First-principles data

| formula | case | theory | remark | result |
|---|---|---|---|---|
| gaseous SiF3(NEt2)⁻ | doublet, anion of: (diethylamino)trifluorosilane | ωB97X-D3(BJ) | the ion is at best metastable | shortest Si-F distance (center to ligand) 1.655 Å; longest Si-F distance (center to ligand) 1.705 Å; Si-N distance 1.759 Å; smallest F-Si-F angle 93 degrees; largest F-Si-F angle 166 degrees; smallest F-Si-N angle 95 degrees |
| gaseous SiF4(PMe3)⁻ | doublet, in loosely held pieces, anion of: tetrafluoro(trimethylphosphine)silicon | ωB97X-D3(BJ) | the ion is at best metastable | shortest Si-F distance 1.644 Å; Si-P distance 5.028 Å |
| gaseous SiF3(acac) | acac: acetylacetonato | PBE0-D3(BJ) | - | shortest Si-F distance (centre to ligand) 1.593 Å; longest Si-F distance (centre to ligand) 1.612 Å; shortest Si-O distance (centre to ligand) 1.711 Å; longest Si-O distance (centre to ligand) 1.876 Å; intrinsic atomic orbital charge on the central Si 2.00 e; Bader charge on the central Si 3.34 e |
| gaseous SiF3(NH3) | name: amminetrifluorosilicon | ωB97X-D3(BJ) | - | shortest Si-F distance (center to ligand) 1.614 Å; longest Si-F distance (center to ligand) 1.619 Å; Si-N distance 2.202 Å; smallest F-Si-F angle 101 degrees; largest F-Si-F angle 107 degrees; smallest F-Si-N angle 84 degrees |